Computed values

rev-vdW-DF2 predicts that the reaction Ir(acac)(CO)2* + O* → Ir(CO)2* + CH3C(O)2CHC(CH3)O* on Ir(211) (acac: acetylacetonate) (remark: the saddle is only one stage's, and another may be higher; DFT didn't follow the whole path; the saddle is mainly another motion than the bond's breaking) has an Ir–O distance in the transition state, breaking bond of 2.46 Å, a length of the forming C-O bond in the transition state of 1.41 Å, a ν_imag of the transition state (magnitude, slab frozen) of 110 cm^-1, a q_Bader(ads) at the TS of -1.22 e and a ZPE(TS) − ZPE(reactant state) of 0.00 eV.